First-principles data

With TASK, we obtain for AgZnBiO4 (I-4) a calculated band gap of 0.0 eV.